Crystal & System & Theory & Remark & Arrhenius activation energy of the reaction from the adsorbed state at 250 °C [eV] & log10 of the surface reaction rate constant relative to the adsorbed state, k in s⁻¹, T = 250 °C & log10 of the rate constant of the reverse reaction in s⁻¹ at 250 °C & log10 of the probability of reaction per gas-surface collision at 250 °C \\
\hline
amorphous SiO₂ surface bearing 4.1 OH groups per nm² & reaction [CH3O3S]* + Ru(tmm)(CO)3 → [CH3O3S]Ru(tmm)(CO)2* + CO (Ru(tmm)(CO)3 = tricarbonyl(trimethylenemethane)ruthenium) at a full inhibitor layer of methanesulfonic acid (bound by MeSO3H + OH* → CH3SO3* + H2O; 3.4 per nm²), 1.45 nm² supercell, gas pressure 10 Pa & transition-state theory on ωB97M-V//r2SCAN+rVV10 & not checked against measurements; from a constrained structure, not a true saddle; one patch of a glass that a learned potential made; the slab has a lower form; with estimated vibrations & 2.26 & -9.8 & 7.5 & -21.5 \\